DFT results

| compound | system | method | remark | result |
|---|---|---|---|---|
| pristine Si0.5Ge0.5(100) with buckled dimers in a p(2×2) arrangement | N atom (in C6H18N3Sn; bonded to 2 C and Sn; one of 2 alike) of reacted Sn(NMe2)4 (split into C6H18N3Sn (on Ge and Si) and C2H6N (on Si)), adsorption density 0.82 nm⁻² | r2SCAN ΔSCF on r2SCAN+rVV10 geometries | its lab check passed, but had no case like this; one random arrangement of the alloy; other products may be lower | N 1s binding energy (referenced to the vacuum level of the adsorbate-free surface, calibrated to one measured line) 403.13 eV |
| amorphous HfO2 with a surface fluorine density of 6.7 nm⁻² | N atom (bonded to H and 2 C, and to Hf of the surface; donating an H bond to F) of intact adsorbed HNMe2, adsorption density 0.84 nm⁻² | PBEsol ΔSCF on r2SCAN+rVV10 geometries | its lab check passed, but had no case like this; one small patch, and a learned potential made the glass; the surface is metastable, as it has a lower form; a bond of the surface opens | N 1s binding energy (referenced to the vacuum level of the adsorbate-free surface, calibrated to one measured line) 405.84 eV |
| bare Cu(111) slab | N atom (bonded to 2 C and Zr, and to Cu of the surface; one of 2 alike) of intact adsorbed Zr(NMe2)4, adsorption density 0.67 nm⁻² | r2SCAN ΔSCF on r2SCAN+rVV10 geometries | its lab check passed, but had no case like this | binding energy of the N 1s photoemission line (zero at the Fermi level, calibrated using one measured line) 398.20 eV |
| β-Si3N4(0001) with 6.0 NH2 and 6.0 NH per nm² | N atom (in Cl3H5HfN3Ti; bonded to H, Ti and Hf) of the adsorbed product of the step Hf-N-H* + TiCl4 → Hf-N-TiCl3* + HCl (earlier: HfCl4 binds at N-H and loses Cl as HCl, then NH3 replaces the grafted group's Cl with NH2, releasing HCl (three times)), coverage 0.67 per nm² | r2SCAN ΔSCF on r2SCAN+rVV10 geometries | its lab check passed, but had no case like this; the product may have lower forms | N 1s binding energy (referenced to the vacuum level of the adsorbate-free surface, calibrated to one measured line) 400.02 eV; ΔBE(N 1s) vs. the substrate peak -0.40 eV; initial-state contribution to the substrate-referenced nitrogen 1s binding-energy shift -0.12 eV; final-state (screening) contribution to the N 1s binding energy shift from the substrate line -0.28 eV |
| α-cristobalite SiO2(101) slab with single (Q3) silanols at a coverage of 4.9 nm⁻² | N atom (in C2H7NOSb; bonded to 2 C and Sb; accepting an H bond from O) of the adsorbed product of the step O-Sb(NMe2)2* + H2O → O-Sb(NMe2)(OH)* + HNMe2 (earlier: Sb(NMe2)3 binds at O-H and loses NMe2 as HNMe2), adsorption density 0.61 nm⁻² | r2SCAN ΔSCF on r2SCAN+rVV10 geometries | its lab check passed, but had no case like this; the product may have lower forms; less sure, as electrons probably drifted into a level that the hole pulls down | N 1s binding energy (referenced to the vacuum level of the adsorbate-free surface, calibrated to one measured line) 404.58 eV |
| AlN(10-10) with one NH2 adsorbed at each top-layer Al site and one H at each top-layer N site | N atom (bonded to 2 C and Hf; accepting an H bond from N; one of 3 alike) of intact adsorbed Hf(NMe2)4, adsorption density 1.08 nm⁻² | PBEsol ΔSCF on r2SCAN+rVV10 geometries | its lab check passed, but had no case like this | N 1s binding energy (referenced to the vacuum level of the adsorbate-free surface, calibrated to one measured line) 401.65 eV; ΔBE(N 1s) vs. the substrate peak 0.71 eV |
| m-ZrO2(010) with TiN(001) top and bottom electrodes and 5.5 additional O atoms per nm² | N atom (bonded to 1 Al at 1.90 Å and 4 Ti at 1.97 to 2.37 Å; bonded to the added Al; in the electrode's outer plane) at Al on Ti's site (1.0 Å outside the electrode's outer plane) in a stack | PBEsol ΔSCF on r2SCAN geometries | atoms' shifts narrowly missed their lab check; one small model of the interface; atoms move off their sites | N 1s CEBE (zero at E_F, scale calibrated to one measured line) 396.38 eV; ΔBE of N 1s (reference: mean line inside the electrode, defect absent) -1.02 eV; initial-state N 1s CLS vs. the mean electrode-interior line without the defect -1.14 eV; total minus initial-state N 1s core-level shift, both measured from the mean line inside the electrode in the defect-free model 0.12 eV |
| bare Ge(100), with buckled dimers (p(2×2)) | N atom (bonded to 2 C and Ti, and to Ge of the surface; one of 2 alike) of intact adsorbed Ti(NMe2)4, coverage 0.78 per nm² | HSE06 ΔSCF on r2SCAN+rVV10 geometries | its lab check passed, but had no case like this | N 1s binding energy (referenced to the vacuum level of the adsorbate-free surface, calibrated to one measured line) 403.68 eV |
| F-terminated Si(100)-(2×1) (one F per dimer atom) | N atom (bonded to 2 C and Hf; N-C 1.45 Å, N-Hf 2.00 Å) of intact adsorbed HfCp(NMe2)3, adsorption density 0.85 nm⁻² | r2SCAN ΔSCF on r2SCAN+rVV10 geometries | its lab check passed, but had no case like this; partly dissociated, with a bond stretched by over 18%; at best metastable, as a reacted form is lower | N 1s binding energy (referenced to the vacuum level of the adsorbate-free surface, calibrated to one measured line) 403.98 eV |
| a-SiO2 on a-InGaZnO4 (model 2) | added N atom (bonded to 2 Ga at 1.91 to 1.95 Å, 1 Zn at 1.95 Å and 1 In at 2.17 Å; 2.2 Å into the amorphous InGaZnO4 from the interface) at an O vacancy with added N (charge -1; 2.2 Å into the amorphous InGaZnO4 from the interface) in a stack | HSE06 ΔSCF | atoms' shifts narrowly missed their lab check; one small model of the interface; includes a wider rearrangement of the stack | N 1s core-electron binding energy (CEBE) relative to E_v of amorphous InGaZnO4, after one-point calibration to experiment 394.10 eV |
| clean, distorted cubic TaN(100) surface | N atom (bonded to 2 C and Ta, and to Ta of the surface; N-C 1.47 Å, N-Ta 2.49 Å, N-surface Ta 2.23 Å) of intact adsorbed Ta(NMe2)5, adsorption density 0.65 nm⁻² | RPBE ΔSCF on r2SCAN+rVV10 geometries | its lab check passed, but had no case like this; the thin slab distorts; the surface is metastable, as it has a lower form; partly dissociated, with a bond stretched by over 18%; the slab is probably too thin, so it may be 0.4 eV off | binding energy of the N 1s photoemission line (zero at the Fermi level, calibrated using one measured line) 398.83 eV; ΔBE(N 1s) vs. the substrate peak 0.38 eV |
| bare (110) face of InP | N atom (bonded to 2 C and Si, and to In of the surface) of intact adsorbed SiMe3(NMe2), adsorption density 0.68 nm⁻² | HSE06 ΔSCF on r2SCAN+rVV10 geometries | its lab check passed, but had no case like this | N 1s binding energy (referenced to the vacuum level of the adsorbate-free surface, calibrated to one measured line) 404.21 eV |
| GaAs(100)-(2×2), ending in As dimers with one H each | N atom (in C5H16NSi, which has no bond to the surface; bonded to H, 2 C and Si) of reacted SiMe3(NMe2) (turned into C5H16NSi (with H from the slab, with no bond to the surface)), coverage 0.78 per nm² | PBEsol ΔSCF on r2SCAN+rVV10 geometries | its lab check passed, but had no case like this; other products may be lower | N 1s binding energy (referenced to the vacuum level of the adsorbate-free surface, calibrated to one measured line) 406.10 eV |
| bare monoclinic-phase ZrO2 (-111) substrate | N atom (in C2H6N; bonded to 2 C, and to Zr of the surface; N-C 1.44 to 1.45 Å, N-surface Zr 2.09 Å) of the adsorbed product of the step Hf(NMe2)3* → Hf(NMe2)2* + NMe2* (earlier: Hf(NMe2)4 dissociates at its bond to NMe2), adsorption density 0.75 nm⁻² | PBEsol ΔSCF on r2SCAN+rVV10 geometries | its lab check passed, but had no case like this; the product may have lower forms | N 1s binding energy (referenced to the vacuum level of the adsorbate-free surface, calibrated to one measured line) 402.29 eV |
| amorphous InGaZnO4 bearing 6.9 OH groups per square nanometer | N atom (in C6H16HfN2; bonded to 2 C and Hf, and to Ga of the surface) of the adsorbed product of the step O-H* + O-Hf(NEtMe)3* → (O)2Hf(NEtMe)2* + HNEtMe (earlier: Hf(NEtMe)4 binds at O-H and loses NEtMe as HNEtMe), adsorption density 0.86 nm⁻² | PBEsol ΔSCF on r2SCAN+rVV10 geometries | its lab check passed, but had no case like this; one small patch, and a learned potential made the glass; the surface is metastable, as it has a lower form; the product may have lower forms | N 1s binding energy (referenced to the vacuum level of the adsorbate-free surface, calibrated to one measured line) 403.89 eV |
| TiN(111), with a full layer of NH in the places of the next N | surface N atom (bonded to 3 Ti, and to Zr of the adsorbate; level with the adsorbate-free surface's top heavy atom) beside the adsorbed product of the step N-H* + ZrCl4 → N-ZrCl3* + HCl, coverage 1.08 per nm² | r2SCAN ΔSCF on r2SCAN+rVV10 geometries | its lab check passed, but had no case like this; an idealized termination; the product may have lower forms | binding energy of the N 1s photoemission line (zero at the Fermi level, calibrated using one measured line) 396.01 eV; ΔBE(N 1s) vs. the substrate peak -1.21 eV; initial-state contribution to the substrate-referenced nitrogen 1s binding-energy shift -1.22 eV; final-state (screening) contribution to the N 1s binding energy shift from the substrate line 0.01 eV |
| hydroxylated wurtzite ZnO(0001) (5.6 bridging OH/nm²) | N atom (in C6H16NSi; bonded to 2 C and Si) of reacted SiH3(NiPr2) (split into C6H16NSi (on O) and H (on Zn)), adsorption density 0.92 nm⁻² | PBEsol ΔSCF on r2SCAN+rVV10 geometries | its lab check passed, but had no case like this; the slab has an unscreened polarization field; the slab's own field lowers the top's lines by roughly 0.2 eV against the substrate's; other products may be lower | N 1s binding energy (referenced to the vacuum level of the adsorbate-free surface, calibrated to one measured line) 401.74 eV |
| bare (111) face of Cu2O | N atom (in C8H21N2Si; bonded to 2 C and Si, and to Cu of the surface) of reacted SiH2(NEt2)2 (split into C8H21N2Si (on Cu and O) and H (on Cu)), adsorption density 0.81 nm⁻² | r2SCAN ΔSCF on r2SCAN+rVV10 geometries | its lab check passed, but had no case like this; another termination may be more stable; the surface is metastable, as it has a lower form; includes a rearrangement of the slab; other products may be lower | N 1s binding energy (referenced to the vacuum level of the adsorbate-free surface, calibrated to one measured line) 404.83 eV |
| bare Pt(111) slab | N atom (in C2H6N; bonded to 2 C, and to 2 Pt of the surface) of the adsorbed product of the step SiMe3* → SiMe2* + Me* (earlier: SiMe3(NMe2) dissociates at its bond to NMe2), adsorption density 0.94 nm⁻² | RPBE ΔSCF on r2SCAN+rVV10 geometries | its lab check passed, but had no case like this; the program warned about the relaxation's electronic state; the product may have lower forms | binding energy of the N 1s photoemission line (zero at the Fermi level, calibrated using one measured line) 398.57 eV |